First-principles data

Q: What does DFT-HSE06 give for CaAcI₅ [P2/m, monoclinic]?
A: The theoretical energy gap is 3.11 eV.

Q: What does r2SCAN+rVV10 give for NaSr₆N₃I₄ [R-3m, rhombohedral]?
A: The volume per atom is 27.2 Å³/atom.

Q: What does DFT-r2SCAN give for Si: the Si(001) surface with 1 Si and 4 H added, structure 49338b?
A: The total energy change from the initial state is 0.56 eV.

Q: What does r2SCAN+rVV10 give for LuAu₂ [I4/mmm, tetragonal] (nonmagnetic calculation)?
A: The volume per atom is 19.4 Å³/atom.

Task: estimate the DFT-PBE result for SrPt₂Ge₂ [I4/mmm, tetragonal].
Answer: crystal density 10.01 g/cm3, signed distance to the hull of all other phases (positive above) 53 meV per atom, atomization energy per atom 4.77 eV per atom and electronic density of states at the Fermi level N(E_F) 0.53 per eV per atom

Task: estimate the DFT-HSE06 result for Ga₂I₃ [P2₁/c, monoclinic].
Answer: theoretical energy gap 3.01 eV

Task: estimate the Tsu-Esaki tunnelling with the PBEsol/HSE06 barrier and PBEsol band mass result for the TiN/HfO₂ (1.8 nm)/SiO₂ (0.7 nm) gate stack with 1 Al and 2 Zr in the cap plane, 3 vacancies in the oxygen plane and 4 vacancies in the contact plane.
Answer: common logarithm of the gate leakage current per unit area -3.94 A/cm²

Task: estimate the DFT-r2SCAN result for Hf2InN [P63/mmc].
Answer: formation energy from the elements -1.14 eV per atom